According to PBEsol, β-Ag2Te (P21/c) has a minimum first-shell distance around Ag of 2.816 angstrom and a first-shell Ag bond distance (max.) of 3.107 angstrom.
According to LDA, AgCu5Sn2 (Pm) has a minimum first-shell distance around Ag of 2.623 angstrom and a first-shell Ag bond distance (max.) of 2.922 angstrom.